Computed values

(11-20) AlPdSr2 surface (space group R3m, No. 160), 8.7 Å thick film; SG4; work function: 2.85 eV
Cs2Rb2AgAu3S2Se2 (space group P1); AM05 (remark: doubtful: it includes the strain energy of another functional's geometry); energy of formation: -0.73 eV per atom
FeRhAl2 (space group P4/mmm), (110) surface, 8.2 Å film; PBEsol; density of states within about 0.2 eV of the Fermi level: 0.821 states/eV per atom; spin polarisation near the Fermi level: -59.90 %; largest spin moment on one atom: 1.931 μB
HgPb2Br4 (space group C2/m), neutral Br-on-Hg antisite, 35-atom cell, from the pure elements; r2SCAN; defect formation energy: 0.20 eV